Computed values

We ran r2SCAN ΔSCF on r2SCAN+rVV10 geometries on a surface Cu atom (bonded to 9 Cu, and to C of the adsorbate; 0.1 Å above the adsorbate-free surface's top heavy atom; one of 3 alike) beside the adsorbed product of the step Me* → CH2* + H* (earlier: Me is adsorbed alone) on clean Cu(111) surface (coverage 1.14 per nm²) (remark: the product may have lower forms) and found that its core-level Cu 2p3/2 binding energy (from the Fermi level, calibrated to one measured line) is 932.72 eV, its core-level Cu 2p3/2 binding-energy shift (relative to the substrate's own line) is -0.09 eV, its initial-state part of the Cu 2p3/2 shift (relative to the substrate's own line) is 0.06 eV and its final-state (screening) part of the Cu 2p3/2 shift (relative to the substrate's own line) is -0.15 eV.
When a surface Cu atom (bonded to O; 1.2 Å below the adsorbate-free surface's top heavy atom) beside reacted AlMe2(OiPr) (split into C4H10AlO (on Cu and O) and CH3 (on O)) on clean Cu2O(111) slab (coverage 0.81 per nm²) is calculated with r2SCAN ΔSCF on r2SCAN+rVV10 geometries (remark: its lab check passed, but had no case like this; another termination may be more stable; the surface is metastable, as it has a lower form; includes a rearrangement of the slab; its calibration, in a metal, may not carry over; other products may be lower; less sure for a transition metal in a compound), the core-level Cu 2p3/2 binding energy (from the vacuum level of the adsorbate-free surface, calibrated to one measured line) is 937.47 eV.